Q: What does GFN1-xTB (tight binding) give for SnSi₄C₅ [I-4]?
A: The directionally averaged hole effective mass (harmonic mean) is 0.778 m_0.

Task: estimate the PBEsol+D3(BJ) result for Mg₆Se₂TeS₃ [P1] (remark: doubtful).
Answer: directionally averaged hole effective mass (harmonic mean) 0.671 m_0

Task: estimate the PBEsol+D3(BJ) result for CaS3 [Aea2].
Answer: directionally averaged hole effective mass (harmonic mean) 0.557 m_0

Task: estimate the r2SCAN result for the calcium magnesium telluride CaMgTe₂ [Cmcm].
Answer: directionally averaged hole effective mass (harmonic mean) 0.356 m_0

Q: What does r2SCAN give for MgGaAlSeSTe₂ [P1]?
A: The directionally averaged hole effective mass (harmonic mean) is 0.911 m_0, the frequency of the highest optical mode at Γ in the computed cell is 403.8 1/cm and the ΔE_mix vs. P1 MgGaAlSe₂Te₂ and P1 MgGaAlS₂Te₂ is 0.789 meV per atom.

Q: What does r2SCAN give for BaGa2Te4 [P4/nbm]?
A: The directionally averaged hole effective mass (harmonic mean) is 0.647 m_0.

Task: estimate the r2SCAN result for LuTaN₂O [Ima2].
Answer: directionally averaged hole effective mass (harmonic mean) 1.346 m_0, polycrystalline shear modulus in the Voigt-Reuss-Hill approximation 110.8 GPa, E_VRH 286.2 GPa, Poisson's ratio (Voigt–Reuss–Hill average) 0.292 and polycrystalline P-wave velocity 5.859 km/s

Q: What does r2SCAN give for K₄Na₂Li₂Te₃Se [Fmm2] (remark: doubtful)?
A: The directionally averaged hole effective mass (harmonic mean) is 0.814 m_0.

Task: estimate the PBEsol result for Sc2In2AlN5 [C2/m].
Answer: directionally averaged hole effective mass (harmonic mean) 0.714 m_0, polycrystalline shear modulus in the Voigt-Reuss-Hill approximation 125.4 GPa, E_VRH 311.4 GPa, Poisson's ratio (Voigt–Reuss–Hill average) 0.241 and polycrystalline P-wave velocity 7.717 km/s

Q: What does mTASK give for YScBi2O8 [P2] (remark: doubtful)?
A: The directionally averaged hole effective mass (harmonic mean) is 2.648 m_0.

Task: estimate the r2SCAN result for the zinc indium tin phosphide ZnIn₂SnP₄ [I-42m].
Answer: directionally averaged hole effective mass (harmonic mean) 0.184 m_0

Q: What does rVV10 give for LaH2I [R-3m]?
A: The directionally averaged hole effective mass (harmonic mean) is 2.562 m_0, the polycrystalline shear modulus in the Voigt-Reuss-Hill approximation is 20.44 GPa, the E_VRH is 51.29 GPa, the stiffness matrix element C11 is 97.25 GPa and the stiffness matrix element C12 is 27.05 GPa.

Task: estimate the r2SCAN result for TlPN2 [Fd-3m] (remark: doubtful).
Answer: directionally averaged hole effective mass (harmonic mean) 0.730 m_0

Q: What does r²SCAN+D3(BJ) give for In₂GaAlP₃Sb [Cm]?
A: The directionally averaged hole effective mass (harmonic mean) is 0.184 m_0.

Q: What does r2SCAN give for the potassium lithium beryllium phosphide KLiBe₂P₂ [P-3m1]?
A: The directionally averaged hole effective mass (harmonic mean) is 0.437 m_0.

Task: estimate the rVV10 result for NiSe₆Br₂ [P-1].
Answer: directionally averaged hole effective mass (harmonic mean) 1.129 m_0, polycrystalline shear modulus in the Voigt-Reuss-Hill approximation 10.84 GPa, E_VRH 28.05 GPa and Poisson's ratio (Voigt–Reuss–Hill average) 0.293

Task: estimate the r²SCAN+D4 result for RbZn₂BO₃Cl₂ [R32].
Answer: directionally averaged hole effective mass (harmonic mean) 1.988 m_0

Q: What does HISS give for Rb₂Zn₂OSeS [Cm]?
A: The directionally averaged hole effective mass (harmonic mean) is 0.706 m_0, the polycrystalline shear modulus in the Voigt-Reuss-Hill approximation is 20.36 GPa, the E_VRH is 50.65 GPa, the frequency of the highest optical mode at Γ in the computed cell is 678.5 1/cm, the ΔE_mix vs. C2/m Rb₂Zn₂OS₂ and C2/m Rb₂Zn₂OSe₂ is 4.616 meV per atom and the Poisson's ratio (Voigt–Reuss–Hill average) is 0.244.

Q: What does SG4 give for Cs₂SeF₂Cl₄ [I4/mmm]?
A: The directionally averaged hole effective mass (harmonic mean) is 1.977 m_0.

Task: estimate the HISS result for Sc₂Cu₂S₂TeSe [Cm].
Answer: directionally averaged hole effective mass (harmonic mean) 0.321 m_0

Task: estimate the vdW-DF3-opt2 result for the cesium lead fluoride Cs₂PbF₆ [P-3m1] (remark: doubtful).
Answer: directionally averaged hole effective mass (harmonic mean) 8.230 m_0

Task: estimate the r2SCAN result for the strontium lanthanum titanium oxide SrLa₂TiO₆ [R-3].
Answer: directionally averaged hole effective mass (harmonic mean) 1.566 m_0

Q: What does rev-vdW-DF2 give for the cesium rubidium lithium antimonide Cs₃Rb₂LiSb₂ [R-3m]?
A: The directionally averaged hole effective mass (harmonic mean) is 1.248 m_0.

Q: What does r2SCAN give for MgSbSe₂Br [C2/m]?
A: The directionally averaged hole effective mass (harmonic mean) is 1.612 m_0.